According to r²SCAN, Heusler Pd2HfIn has a mass density of 11.99 g/cm3, a decomposition energy (negative if stable) of -26 meV per atom, a cohesion energy of 4.97 eV/atom and a density of states at the Fermi level of 0.55 per eV per atom.

According to r2SCAN+rVV10 with HSE06 band edges, monolayer MoTe2 on TiS2 (remark: this method failed a lab check: a barrier's change between two contacts, against spectra) has a Schottky barrier Φ_n of 1.38 eV and a Schottky barrier Φ_p of 0.000582 eV.